With rev-vdW-DF2, we obtain for the band of the antisymmetric C-H stretch of CH3 bonded to Si (6 modes per cell) at the reacting site before the step O-SiMe3* + GaMe3 → O-GaMe2* + SiMe4 (earlier: SiMe3(NMe2) binds at O-H and loses NMe2 as HNMe2) on α-cristobalite SiO₂(101) surface with 4.9 single silanol groups per nm² (cell covering 1.6 square nanometres) a mean bond length ⟨r⟩ of the stretching bonds of 1.103 Å.